| formula | space group | case | functional | remark | mean electron effective mass [electron masses] |
|---|---|---|---|---|---|
| tungsten molybdenum oxide (W₃MoO₁₂) | #25 | +3% axial strain in the [001] direction | DFT (PBEsol) | doubtful | 0.24 |